DFT results

Calculations on Ga4Te3Se (Pm, #6) (shear strain of +4.5% between the [100] and [010] directions) with HSE06+D3(BJ) (remark: without LO-TO splitting) yield a top zone-centre optical mode of 301 cm-1. With PET-OMAD-S (machine-learned potential), we obtain for Ti2Co3NiAl6 (I4mm, #107) (remark: without LO-TO splitting) a top zone-centre optical mode of 380 cm-1. With r²SCAN, we obtain for InAl4Sb5 (R3m, #160) a formation energy of -0.3 eV/atom. With HSE, we obtain for GaIn3As2BiSb (Cm) a calculated electronic band gap of 0.0 eV. With r2SCAN+rVV10, we obtain for CsIF (I4/mmm, #139) an electron band mass of 1.01 m₀. With r2SCAN+SOC, we obtain for HfV3P2 (I4mm, #107) (biaxially strained by -1.5% in the (110) plane) an electronic density of states near the Fermi level (within about 0.2 eV) of 0.694 states/eV per atom, a strain energy of 9.519 meV atom⁻¹ and an average in-plane stress (σ_xx + σ_yy)/2 (tensile > 0) of -7.540 GPa. Calculations on Ti3MoIn2 (P4/mmm, #123) with DFT-LDA yield an electronic density of states near the Fermi level (within about 0.2 eV) of 0.652 states/eV per atom. With GGA-PBEsol, we obtain for Ba3SrO4 (Pm-3m, #221) a calculated E_g^dir of 1.948 eV.